Simulation summary

SiFCH<sub>3</sub> on the Si-terminated C49-TiSi<sub>2</sub>(021) surface (a < c < b) | optB88-vdW//rev-vdW-DF2 (remark: the same calculation in rev-vdW-DF2 missed its lab check) | formation energy relative to CH<sub>4</sub>(g), SiH<sub>4</sub>(g), HF(g) and H<sub>2</sub>(g): -1.61 eV
Si–Si bond scission in Si(SiH<sub>3</sub>)F<sub>2</sub>-SiH<sub>3</sub> (Si cluster model) by aqueous F⁻ in the presence of NH<sub>4</sub>⁺, 3 further explicit waters, etchant at 1 mol/L, its parts already together, associative path | ωB97M-V/SMD//B3LYP-D4 (remark: this method missed its lab check; the change with temperature is unreliable) | Δ‡G at 80 °C (greatest increase from the reactants or any preceding local minimum): 61.5 kJ mol⁻¹ | common logarithm of the transition-state theory (TST) rate per bond per second with 1 molar pre-associated etchant at 80 °C: 3.8
gaseous TaCl4(NC4H8), name: tetrachloro(pyrrolidino)tantalum | binary-encounter-Bethe (BEB) theory on Hartree-Fock orbitals with an ωB97M-V threshold (remark: not checked against measurements; Hartree-Fock's electronic state may differ from DFT's) | maximum total electron-impact ionization cross section: 26.8 Å² | electron energy at the peak of the ionisation cross section: 75 eV
polar dissociation of an isolated GaH<sub>3</sub>(PH<sub>3</sub>) molecule to GaH<sub>3</sub>⁻ and PH<sub>3</sub>⁺ by electron impact | r2SCAN-D4//ωB97X-D3(BJ) (remark: not checked against measurements) | 0 K thermochemical threshold energy: 9.79 eV